Crystal  Space group  System  Theory  Remark  V/N [A^3/atom]
Au4 Ga4 Se7 Te1  No. 6  -  SevenNet-l3i5 (machine-learned potential)  -  28.7
Al2 Pd2 Pt1  No. 5  -  DFT-r2SCAN  -  15.2
Ca1 K2 Mn2 Te4  No. 8  -  PET-OMat-S (machine-learned potential)  -  34.4
Ir5CoAl4  P4/mmm  -  DFT-r2SCAN  doubtful: the cell isn't fully relaxed  13.4
Ag1 Au7 Cu1 Sn2  No. 8  -1.5% strain applied along the [100] axis  DFT-PBEsol  -  18.2
F2 H1 Li1  No. 166  -  N12  -  8.2
O6 Pb2 Ta1 Ti1  No. 123  -  PET-OMat-S (machine-learned potential)  -  13.2
Br1 Cl1 Cs6 O2  No. 65  -  DFT-PBEsol  -  35.7